Simulation summary

| crystal | symmetry | functional | net magnetic moment μ [Bohr magnetons per atom] |
|---|---|---|---|
| PtGeAs | P21/c | HSE | 0.00 |
| KTaN2 | I-42d | r²SCAN | 0.00 |
| KSbF6 | Ia-3 | r²SCAN+rVV10 | 0.00 |
| trigonal TiNbCCl2 | P3m1 | GGA-PBEsol | 0.00 |
| rhombohedral Sn4Sb2Se | R-3m | vdW-DF-cx | 0.00 |
| orthorhombic NaPtGa | Pnma | r²SCAN | 0.00 |
| cubic KHg3 | Pm-3m | r²SCAN | 0.00 |
| hexagonal LiNiN | P-6m2 | GGA-PBE | 0.00 |
| monoclinic PbScBr4F | C2/m | r²SCAN+rVV10 | 0.00 |
| Ba2PbWO6 | R-3 | HSE | 0.00 |
| monoclinic Ag2Hg7P8Br6 | C2/m | r²SCAN | 0.00 |
| monoclinic Cs2Hg3I8 | Cm | r²SCAN+rVV10 | 0.00 |
| trigonal Tl3BiSnSe4 | P3m1 | r²SCAN | 0.00 |
| MgInP3O9 | P-6c2 | r²SCAN | 0.00 |
| rhombohedral Ba2SrTeO6 | R-3 | HSE | 0.00 |
| tetragonal YC2 | I4/mmm | r²SCAN | 0.00 |